First-principles data

When K2ThMo3O12 (C2/c) (window: 120 400) is calculated with r²SCAN, the Raman scattering efficiency of the strongest peak in the 120–400 cm⁻¹ range is 115.9 10⁻⁹ per cm and steradian, the combined scattering efficiency of all Raman peaks from 120 to 400 cm⁻¹ (longitudinal optical phonons omitted) is 452.0 10⁻⁹ per cm and steradian, the area of the most intense Raman band in the 120–400 cm⁻¹ range as a percentage of the full-spectrum area is 11 % and the ω_max(Γ) without LO-TO splitting is 970 cm^-1.